Simulation summary

| Crystal | System | Theory | Remark | Result |
|---|---|---|---|---|
| bare Si(100), with buckled dimers (p(2×2)) | C atom (bonded to 3 H and Al, and to Si of the surface) of intact adsorbed AlHMe2, coverage 0.85 per nm² | PBEsol ΔSCF on r²SCAN+rVV10 geometries | its lab check passed, but had no case like this; at best metastable, as a reacted form is lower | C 1s binding energy (referenced to the vacuum level of the adsorbate-free surface, calibrated to one measured line) 290.20 eV |
| p(2×2)-O/Ir(111) (0.25 ML, fcc hollow) | C atom (in C9H15Pt; bonded to 2 H and C, and to Ir of the surface) of the adsorbed product of the step Pt(MeCp)Me3 → C9H15Pt* + H* (Pt(MeCp)Me3 dissociates at a C-H bond of the ring's methyl), areal coverage of 0.98 per square nanometer | r²SCAN ΔSCF on r²SCAN+rVV10 geometries | its lab check passed, but had no case like this; the product may have lower forms | C 1s BE (vs. EF, one-point calibration to experiment) 283.54 eV |
| NiAl(110) (clean surface) | C atom (in CF; bonded to F, and to 2 Ni and 2 Al of the surface) of reacted CF2 (split into CF (on Al and Ni) and F (on Al)), areal coverage of 1.08 per square nanometer | r²SCAN ΔSCF on r²SCAN+rVV10 geometries | its lab check passed, but had no case like this; other products may be lower | C 1s BE (vs. EF, one-point calibration to experiment) 284.39 eV |
| (101) face of alpha-cristobalite SiO2 carrying 4.9 hydroxyls per square nanometre as single silanols | C atom (in C3H10N, which has no bond to the surface; bonded to 3 H and C) of reacted HNEtMe (turned into C3H10N (with H from the slab, with no bond to the surface)), areal coverage of 0.61 per square nanometer | r²SCAN ΔSCF on r²SCAN+rVV10 geometries | its lab check passed, but had no case like this; other products may be lower | C 1s binding energy (referenced to the vacuum level of the adsorbate-free surface, calibrated to one measured line) 291.01 eV |
| bare Mo(110) slab | C atom (bonded to O and Ru, and to 3 Mo of the surface) of intact adsorbed RuCpEt(CO)2, areal coverage of 0.89 per square nanometer | RPBE ΔSCF on r²SCAN+rVV10 geometries | its lab check passed, but had no case like this | C 1s BE (vs. EF, one-point calibration to experiment) 284.72 eV |
| Ru(0001)-(1×1)-H with H in all fcc hollows | C atom (in C4H9O; bonded to 2 H and 2 C; one of 2 alike) of reacted butanal (turned into C4H9O (with H from the slab, on Ru)), areal coverage of 0.99 per square nanometer | RPBE ΔSCF on r²SCAN+rVV10 geometries | its lab check passed, but had no case like this; other products may be lower; the hole is probably overscreened in this small cell | C 1s BE (vs. EF, one-point calibration to experiment) 284.71 eV |
| RuAl(110) (clean surface) | C atom (bonded to 2 C and N) of intact adsorbed aniline, areal coverage of 1.00 per square nanometer | PBEsol ΔSCF on r²SCAN+rVV10 geometries | its lab check passed, but had no case like this | C 1s BE (vs. EF, one-point calibration to experiment) 285.39 eV |
| bare amorphous InGaZnO4 | C atom (bonded to H and 2 C; one of 3 alike) of intact adsorbed pyridine, coverage 0.86 per nm² | PBEsol ΔSCF on r²SCAN+rVV10 geometries | its lab check passed, but had no case like this; one small patch, and a learned potential made the glass | C 1s binding energy (referenced to the vacuum level of the adsorbate-free surface, calibrated to one measured line) 291.45 eV |
| bare α-Al2O3(0001) | C atom (bonded to 3 H and Al, and to Al of the surface; one of 2 alike) of intact adsorbed AlMe2Cl, coverage 0.73 per nm² | r²SCAN ΔSCF on r²SCAN+rVV10 geometries | its lab check passed, but had no case like this | C 1s binding energy (referenced to the vacuum level of the adsorbate-free surface, calibrated to one measured line) 289.52 eV |
| bare Cu(111) slab | C atom (bonded to H, 2 C and Ru; one of 4 alike) of intact adsorbed tricarbonyl(1,3-cyclohexadiene)ruthenium, areal coverage of 1.14 per square nanometer | r²SCAN ΔSCF on r²SCAN+rVV10 geometries | its lab check passed, but had no case like this; at best metastable, as a reacted form is lower; a charge-transfer final state, so the main line may lie higher | C 1s BE (vs. EF, one-point calibration to experiment) 284.76 eV |
| hydroxylated (-111) face of monoclinic-phase HfO2 bearing 2.3 terminal and 2.3 bridging OH groups per square nanometer | C atom (bonded to 2 H, C and Si) of intact adsorbed (3-aminopropyl)triethoxysilane, areal coverage of 0.76 per square nanometer | PBEsol ΔSCF on r²SCAN+rVV10 geometries | its lab check passed, but had no case like this; partly dissociated, with a bond stretched by over 18%; a bond of the surface opens | C 1s binding energy (referenced to the vacuum level of the adsorbate-free surface, calibrated to one measured line) 288.79 eV |
| monoclinic HfO2(001) sandwiched between TaC(001) electrodes | C atom (bonded to 5 Ta at 2.16 to 2.31 Å; in the electrode's outer plane) in a stack | r²SCAN ΔSCF | atoms' shifts narrowly missed their lab check; one small model of the interface | C 1s BE (vs. EF, calibrated to one measured line) 282.35 eV; shift in C 1s binding energy from its average over the electrode's interior carbon atoms -0.65 eV |
| clean CoSi2(111) surface with Si–Co–Si trilayer termination | C atom (bonded to 3 H and N; one of 6 alike) of intact adsorbed HfCp(NMe2)3, areal coverage of 0.91 per square nanometer | r²SCAN ΔSCF on r²SCAN+rVV10 geometries | its lab check passed, but had no case like this | C 1s BE (vs. EF, one-point calibration to experiment) 285.48 eV |